compound  space group  system  method  phonon frequency at which cumulative κ_lat reaches 50% of the total [cm⁻¹]  phonon frequency at which cumulative κ_lat reaches 90% of the total [cm⁻¹]
double perovskite Ba2ScTaO6  Fm-3m  at 300 K  r²SCAN  81  282
MnNb4O12  P1, #1  evaluated at temperature T = 600 K  r2SCAN+U  61  144